[HSE06] InVTiHfC (space group Pmmm, #47): calculated energy gap = 0.00 eV
[vdW-DF-cx] MoP (space group I41md): average DOS within approximately ±0.2 eV of the Fermi level = 0.608 states/eV per atom, average vF = 3.960 10⁵ m/s
[HISS] KNa2BiBr6 (space group R3): conduction-band effective mass = 1.24 mₑ
[r²SCAN+D3(BJ)] Hf₂Se₄I₃Br (space group P1, #1): conduction-band effective mass = 0.73 mₑ
[LDA] Pb₂MgSe₃ (space group P-3m1, #164), (0001) biaxial strain, ε = +2.4%: volume = 25.5 A^3/atom
[PBEsol+D3(BJ)] Cs2Al2As2S (space group C2/m): volume = 27.3 A^3/atom
[PBEsol] Pt₉NiMn₂ (space group P-3m1, #164), (0001) biaxial strain, ε = +2.4%: average DOS within approximately ±0.4 eV of the Fermi level = 1.128 states/eV per atom, spin polarization near the Fermi level = 0.07 %, maximum spin magnetic moment on a single atom = 3.778 μ_B, strain-induced change in total energy = 21.41 meV per atom, avg. in-plane stress (+ = tension) = 9.330 GPa
[PET-OMat-S (machine-learned potential)] Ga₂V₃HfC₂ (space group P3m1, #156): volume = 13.1 A^3/atom
[r2SCAN] GaIn₃P₃Sb (space group R3m, #160), uniaxial strain ∥ [1-100]: -1.5%: strain-induced change in total energy = 1.737 meV per atom, tension-positive uniaxial stress = -1.393 GPa
[Tersoff (force field)] SiGe (space group P4322), -1.2% uniaxial strain along [001]: volume = 21.2 A^3/atom
[PET-OMat-S (machine-learned potential)] TaLaGe (space group P4/nmm, #129) (remark: without LO-TO splitting): top zone-centre optical mode = 199 1/cm
[PBEsol] SnHgCuNaSe₄ (space group I-4, #82), (110) biaxial strain, ε = +2.4%: strain-induced change in total energy = 7.120 meV per atom, avg. in-plane stress (+ = tension) = 1.767 GPa
[HSE03+SOC] LaBa (space group P-3m1, #164), at the lattice parameters of BaSr: calculated energy gap = 0.00 eV
[HSE06] MoLa₆O₁₂ (space group R-3, #148), (10-10) biaxial strain, ε = +0.75%: calculated minimum direct band gap = 3.760 eV
[PET-MAD-S 1.6 (machine-learned potential)] ScTi4Cu (space group P4/mmm) (remark: doubtful: it relaxed to a cell whose proportions differ from the given one's by over 8%): Hill shear modulus = 35.40 GPa, E_VRH = 93.80 GPa, stiffness matrix element C11 = 150.0 GPa, stiffness matrix element C12 = 44.02 GPa, stiffness matrix element C13 = 80.35 GPa, stiffness matrix element C33 = 98.28 GPa
[PBEsol] MgCaGe (space group P6₃mc, #186) (remark: without LO-TO splitting): top zone-centre optical mode = 284 1/cm
[HISS] SnZnLi₂SeTe₃ (space group Cm, #8): volume = 29.0 A^3/atom
[HSE06] HfRh2Zn (space group Fm-3m): calculated energy gap = 0.00 eV
[r2SCAN] Tl₃Sr₂BaS₃Cl₃ (space group Cm, #8), (001) biaxial strain, ε = +2%: volume = 33.0 A^3/atom
[mBEEF] TaSi₂ (space group P4/nmm, #129), at the lattice parameters of TaGe₂: average DOS within approximately ±0.2 eV of the Fermi level = 0.391 states/eV per atom
[PBEsol] Li₄RbCsF₆ (space group Cmmm, #65) (remark: doubtful): hole conductivity effective mass (directional harmonic mean) = 1.343 mₑ
[rVV10] ZrHf₂S₄Te₂ (space group P3m1, #156), under 1 GPa pressure: volume = 24.8 A^3/atom
[r²SCAN+rVV10] La2LuNi2 (space group Cmmm): volume = 23.8 A^3/atom
[r2SCAN] CuNiRuTa (space group Pmmm, #47), (001) biaxial strain, ε = -0.8%: frequency of the lowest Γ-point optical mode (negative values denote imaginary frequencies) = 142.1 1/cm